According to r²SCAN+D3(BJ), a P substitutional on As (3-fold site) in As2Te3 (No. 2) (1 of 20 replaced) has an energy of substitution of 0.41 eV.

According to r²SCAN+SOC, a Cu substitutional on Pd in Ga6PdBa (No. 123) (1 of 4 replaced) has an energy of substitution of 1.12 eV.